Simulation summary

Q: What does optB88-vdW//rev-vdW-DF2 give for MoOF₄ on Mo(111) (remark: the same calculation in rev-vdW-DF2 missed its lab check on binding energies; some starts fell apart, so it may be short-lived)?
A: The harmonic Gibbs free energy of adsorption at 10 Pa and 200 °C is -3.34 eV, the harmonic Gibbs free energy of adsorption at 10 Pa and 300 °C is -3.07 eV and the harmonic Gibbs free energy of adsorption at 10 Pa and 400 °C is -2.79 eV.

Task: estimate the PBEsol at r²SCAN's lattice result for Ge replacing Si complexed with antisite C on the Si sublattice in 4H-SiC in P6₃mc (4H polytype, charge 0, Cs symmetry, local vibrational mode: the 2nd highest of 4, mainly a stretch of C-C, in a phonon gap) (remark: its lab check passed, but had no case like this).
Answer: ω_harm 699 cm-1

Q: What does LAK on r²SCAN geometries give for an O atom (bonded to 2 In, 1 Ga and 1 Zn; 4.00 Å from the defect) at interstitial H (charge -1; as H on metal; nearest metals Zn at 1.7 Å, In at 1.8 Å, Ga at 2.9 Å, Zn at 3.0 Å and In at 3.2 Å) in glassy InGaZnO₄ (remark: such values missed their lab check; a learned potential made the glass; usually not the lowest form at this charge; includes a lasting rearrangement of the glass)?
A: The C_Q(¹⁷O) is 1.29 MHz.

Task: estimate the ωB97M-V//r²SCAN+rVV10 result for the reaction N-H* + SiMe2(NMe2)2 → N-SiMe2(NMe2)* + HNMe2 (first ligand exchange) on beta-Si₃N₄ (0001) surface, 6.0 NH₂/nm² + 6.0 NH/nm² (surface supercell of 1.50 nm²) (remark: not checked against measurements).
Answer: energy of adsorption before reaction, with negative values for bound states -0.64 eV, energy change on going from the separated reactants to the separated products -0.44 eV, ΔE_rxn from the separated reactants to the separated products, at the most favourable site found -0.51 eV, reaction energy ΔE, separated reactants → adsorbed products (before desorption) -0.79 eV and product desorption energy 0.35 eV

Q: What does r²SCAN+rVV10//rev-vdW-DF2 give for an adlayer of CH3O on Ir(111) (1.03 nm² cell)?
A: The average formation energy per adsorbate at a coverage of 1.0 nm⁻², relative to gas-phase CH₄, H₂O and H₂ is 1.09 eV, the average formation energy per adsorbate at a coverage of 2.9 nm⁻², relative to gas-phase CH₄, H₂O and H₂ is 1.11 eV, the average formation energy per adsorbate at a coverage of 4.8 nm⁻², relative to gas-phase CH₄, H₂O and H₂ is 1.12 eV, the average formation energy per adsorbate at a coverage of 5.8 nm⁻², relative to gas-phase CH₄, H₂O and H₂ is 1.13 eV, the average formation energy per adsorbate at a coverage of 6.8 nm⁻², relative to gas-phase CH₄, H₂O and H₂ is 1.11 eV and the average formation energy per adsorbate at a coverage of 7.8 nm⁻², relative to gas-phase CH₄, H₂O and H₂ is 1.15 eV.

Task: estimate the r²SCAN+rVV10 result for an isolated slab with 5 metal-atom layers built from bulk P21/c HfO₂ in the (1̄11) orientation (after adsorption of 1 HF per 44 Å² on each of the two surfaces) (remark: not checked against measurements; sensitive to the arrangement of H).
Answer: average bond length of OH bonded to 2 cations on the surface with the lower vacuum level 2.16 Å and average Bader charge of OH bridging 2 cations on the termination with the lower vacuum level -0.67 e

Q: What does r²SCAN-D4//ωB97X-D3(BJ) give for the gas-phase electron-impact dissociative ionization CF₃CHFCF₃ + e⁻ → F⁺ + CF₃CHCF₃ + 2e⁻ (parent molecule: 1,1,1,2,3,3,3-heptafluoropropane)?
A: The thermochemical threshold at 0 K is 21.98 eV.

Q: What does CCSD(T)//ωB97X-D3(BJ) give for the gas-phase dissociative electron attachment e⁻ + Ga(tBu) → Ga⁻ + tBu (remark: not checked against measurements; an atom's spin-orbit lowering may be too small)?
A: The thermochemical threshold at 0 K is 1.98 eV.

Q: What does ωB97M-V//ωB97X-D3(BJ) give for gaseous PMe(NCO) (name: (isocyanato)(methyl)phosphorus) (remark: not checked against measurements)?
A: The AIE is 7.72 eV.

Q: What does HSE06 give for a-HfO₂/a-InGa₃Zn₂O₈ interface with a nearby oxygen vacancy (2.0 Å deep in the a-HfO₂ layer measured from interface 1, bonded to 3 Hf and 1 Zn) (remark: one site in one model; one charge is only metastable; a charge may be bound only by the small cell; this method missed its lab check; includes rebonding)?
A: The Franck–Condon (vertical) transition level from charge 0 to +1, above Ev of a-InGa₃Zn₂O₈ is 2.75 eV, the energy gained by relaxing the defect in charge state +1 from the geometry of charge state 0 is 1.31 eV and the ΔQ between the relaxed geometries of charge states +1 and 0 is 10.5 amu^½ Å.

Task: estimate the PBE0-D3(BJ) result for the gas-phase reaction ZrCpCl3 → ZrCl3 + Cp (remark: not checked against measurements).
Answer: reaction enthalpy at 298 K 408.2 kJ/mol and ΔrS(298 K, 1 bar) 185 J/(mol K)

Task: estimate the HISS result for Si replacing N in α-GaN (N↑ − N↓ equivalent to 1 μB at q = +2 and 2 μB at q = +1, higher-lying local minimum at q = +1) (remark: it has rearranged away from the named sites; one charge is never the lowest (negative U); the same atoms are lower as another defect; such values missed their lab check).
Answer: luminescence band width at 0 K for capture of a hole by the defect with charge +1 0.36 eV

Q: What does harmonic transition-state theory on RPBE//rev-vdW-DF2 give for AlH₃(a) → AlH₂(a) + H(a) on the Rh(111) facet?
A: The log10 k_fwd (s⁻¹) at 200 °C is 12.9, the log10 k_fwd (s⁻¹) at 300 °C is 13.0, the log10 k_fwd (s⁻¹) at 400 °C is 13.1 and the base-10 logarithm of the reactive sticking coefficient at 300 °C is 0.0.

Task: estimate the LAK on r²SCAN geometries result for an In atom (bonded to 6 O; 2.60 Å from the defect) at interstitial H (charge +1; as a hydroxyl; nearest metals Zn at 2.3 Å, Zn at 2.6 Å, In at 2.6 Å, In at 2.6 Å and Ga at 2.8 Å) in amorphous InGaZnO_x (In/Ga/Zn molar ratio 5/1/3) (remark: such values missed their lab check, which had only other elements; a learned potential made the glass).
Answer: ¹¹⁵In NMR quadrupolar coupling parameter C_Q 127 MHz

Q: What does PBEsol give for the band of the antisymmetric Ga-O stretch of OH bonded to two Ga (mixed with the skeletal bend at OH bonded to two Ga; Ga-O stretch of OH bonded to Ga; 8 modes per cell) on hydroxylated (010)-oriented β-Ga₂O₃ surface with 5.8 × 10¹⁴ terminal and 5.8 × 10¹⁴ bridging OH per cm² (simulation cell of 1.4 nm²) (remark: such values missed their lab check in r2SCAN+rVV10; less sure, as it couples to atoms that were held)?
A: The intensity-weighted ⟨ν̃_harm⟩ is 574 cm-1.

Task: estimate the r2SCAN result for RuAl in Pm3̄m ((110)[001] shear with a fixed superimposed hydrostatic pressure of 8 GPa, other stresses relaxed to their hydrostatic values, stress and strain in excess of the hydrostatic preload) (remark: run without spin, though a magnetic state lies lower at the highest stress; past the first instability in r2SCAN).
Answer: minimum phonon frequency over q-points commensurate with a small supercell at a shear strain of 21% (excluding acoustic modes at Γ, imaginary given as negative) -2.23 THz

Task: estimate the r²SCAN-D4//ωB97X-D3(BJ) result for the gas-phase dissociative ionization e⁻ + As(OMe) → As + OCH3⁺ (rearranged) + 2 e⁻ (remark: not checked against measurements).
Answer: thermochemical threshold at 0 K 10.09 eV

Q: What does HSE06 give for wurtzite GaN with 8.33% Zn and 8.33% Zr on the cation sublattice (fully relaxed, single Ga₄₀Zn₄Zr₄N₄₈ SQS) (remark: this method missed its lab check)?
A: The theoretical energy band gap (counting any defect levels) is 2.92 eV.

Task: estimate the ωB97M-V//ωB97X-D3(BJ) result for gaseous Pt(O2CH)⁻ (singlet, rearranged, anion of: (formato)platinum).
Answer: relative electronic energy of the triplet (singlet = 0) 0.40 eV

Q: What does rev-vdW-DF2 give for the surface reaction CH₃NC(CH₂)NCH₃(a) → CH₃NCCH₂(a) + CH₃N(a) over Si-terminated IrSi(011) (axes b < a < c) (remark: not checked against measurements)?
A: The reaction energy for separately adsorbed reactants and products is 0.21 eV.

Task: estimate the optB88-vdW//rev-vdW-DF2 result for Ni(CH3N(CH2)CH2CH2N(CH3)CH3) adsorbed on Ni/Si-terminated NiSi(111) (remark: the same calculation in rev-vdW-DF2 missed its lab check).
Answer: E_f (vs. Ni(s), CH₄(g), NH₃(g), H₂(g)) 3.26 eV

Task: estimate the G0W0@PBEsol on r²SCAN+rVV10 geometries result for MgO with the sodium chloride structure ((001) epi layer, fully strained to NbN, sp. gr. I4/mmm) (remark: not checked against measurements).
Answer: theoretical energy band gap 6.80 eV

Q: What does optB88-vdW//rev-vdW-DF2 give for the reaction RhCl2* → RhCl* + Cl* on Al/Rh-terminated RhAl(110) (remark: the same calculation in rev-vdW-DF2 missed its lab check)?
A: The activation energy (Ea) relative to the adsorbed reactant state is 0.33 eV.

Q: What does LAK give for an N vacancy in a stack of amorphous HfO2 and amorphous SiO2 between TiN(001) electrodes with 1.7 more O per nm² (4.2 Å inside the electrode from interface 1 (with the amorphous HfO2), at a site bonded to 6 Ti, 8.6×10¹³ per cm²) (remark: one site in one model; only its sign was checked against measurements)?
A: The Δφbn (positive if EWF rises) is -0.01 eV.

Q: What does scalar-relativistic MP2 give for the isolated neutral C–Os diatomic system (lowest-lying state found, unrestricted orbitals) (remark: unlike r2SCAN's)?
A: The Nα − Nβ at R = 1.1 Å is 0.00.

Q: What does LDA on r²SCAN+rVV10 geometries give for an isolated slab with 8 metal-atom layers built from bulk ferroelectric Pca21 ZrO₂ in the (011) orientation (polar c axis, 1×2 supercell, 1 F⁻ adsorbed on the positive surface and as many O replaced by F on the negative surface per 76 Å² cell) (remark: not checked against measurements; includes the effect of the field from its faces' net charge; it may have no barrier to the lower form; only metastable)?
A: The area-normalized excess energy ΔE/2A (average of both faces, relative to the crystal and free HF and H₂O at 0 K) is 1.398 J/m^2 and the energy above the monoclinic bulk (space group P21/c), with HF and H₂O referenced to the free molecules at 0 K is 452.8 meV per cation.

Task: estimate the r²SCAN+rVV10 result for MeCHO adsorbed on hydroxylated anatase TiO2(001), with 4.7 terminal OH per nm² (molecular adsorbate, areal density 0.78 nm⁻²) (remark: not checked against measurements; the real surface's reconstruction is left out; at best metastable, as a reacted form is lower in r2SCAN+rVV10).
Answer: adsorption energy E_ads (negative = exothermic) -0.71 eV

Q: What does r²SCAN ΔSCF on r²SCAN+rVV10 geometries give for a surface Si atom (bonded to H and 3 Si; 0.3 Å below the adsorbate-free surface's top heavy atom) beside reacted HI (split into I (on Si) and H (on Si)) on bare Si(100) p(2×2) surface with tilted dimers (areal coverage of 0.85 per square nanometer) (remark: its lab check passed, but had no case like this; other products may be lower)?
A: The EB(Si 2p3/2) (adsorbate-free surface E_vac = 0, calibrated to one experimental line) is 104.60 eV, the Si 2p3/2 core-level shift with respect to the substrate line is 0.36 eV, the Si 2p3/2 CLS in the initial-state approximation, relative to the substrate peak is 0.14 eV and the final-state contribution to the Si 2p3/2 core-level shift relative to the substrate peak is 0.22 eV.

Task: estimate the HSE06 on r²SCAN geometries result for an O atom (bonded to 1 In, 1 Ga and 1 Zn; 3.72 Å from the defect) at an O vacancy (charge +2; the missing O was bonded to 1 In, 1 Ga and 2 Zn; nearest metals In at 2.3 Å, Zn at 2.4 Å, Zn at 2.5 Å, Ga at 3.1 Å and Zn at 3.2 Å) in amorphous InGaZnO_x (In/Ga/Zn molar ratio 4/1/1) (remark: such values missed their lab check; a learned potential made the glass; includes a lasting rearrangement of the glass).
Answer: C_Q(¹⁷O) 5.40 MHz

Q: What does HSE06 on r²SCAN geometries give for a Zn atom (bonded to 4 O; 2.41 Å from the defect) at interstitial H (charge -1; as a hydroxyl; nearest metals Zn at 2.4 Å, Ga at 2.5 Å, In at 2.5 Å, In at 3.0 Å and Ga at 3.2 Å) in amorphous InGaZnO_x (In/Ga/Zn molar ratio 2/2/1) (remark: such values missed their lab check; a learned potential made the glass; it may ionize in a larger cell; metals trap two of the electrons, and in HSE06 such forms are almost never as stable as charge +1)?
A: The nuclear quadrupole coupling constant C_Q of ⁶⁷Zn is -24.6 MHz.

Task: estimate the r²SCAN with HSE06 band edges result for interstitial Co in Si2ON2 in Cmc21 (remark: a lower state may be missing; less sure for a partly filled d or f shell; a charge may not be stable; an unsure finite-size correction; the carriers may be the host's own; the host's gap may be too narrow).
Answer: (2−/3−) charge transition level above the VBM 6.34 eV and (2−/3−) charge transition level below the CBM 0.27 eV

Q: What does r2SCAN give for InP in F4̄3m (under uniaxial tension along [111], all other stress components relaxed) (remark: not checked against measurements)?
A: The engineering tensile strain at peak stress is 16.4 %.